{"formula": "Ti₄Zr₄BiSb₃", "sg": "Amm2", "xc": "SOGGA", "formation energy [eV/atom]": -0.46}
{"formula": "ordered CuIn₀.₅Al₀.₅S₂", "sg": "I4̄2m", "xc": "HSE06", "calculated band gap [eV]": 1.79}
{"formula": "Cs2NaRhF6", "sg": "Fm-3m", "case": "+4.5% biaxial strain in the (001) plane, other dimensions held", "xc": "PBEsol", "calculated band gap [eV]": 1.80}
{"formula": "WMnFeAl", "sg": "F4̄3m", "case": "under biaxial strain of +2% in the (001) plane, other dimensions fixed", "xc": "HSE06", "remark": "doubtful", "calculated band gap [eV]": 0.28}
{"formula": "B2 RhAl", "sg": "Pm3̄m", "case": "(111)-plane biaxial strain: +2%", "xc": "HSE06", "density of states within about 0.2 eV of the Fermi level [states/eV per atom]": 0.181, "mean Fermi velocity [10⁵ m/s]": 7.645, "energy relative to the unstrained cell [meV/atom]": 13.02, "mean in-plane stress, positive in tension [GPa]": 7.837}
{"formula": "HgSnBiSb", "sg": "I2₁2₁2₁", "xc": "LDA", "remark": "without LO-TO splitting", "highest zone-center phonon [cm-1]": 171}
{"formula": "SrO₄Br₂", "sg": "Ccce", "xc": "r2SCAN+D3(BJ)", "lowest optical phonon at the zone centre (negative if imaginary) [cm⁻¹]": 74.62}
{"formula": "Cs₂AlBr₅", "sg": "P4/mmm", "xc": "PET-MAD-S 1.6 (machine-learned potential)", "volume [Å³/atom]": 39.0}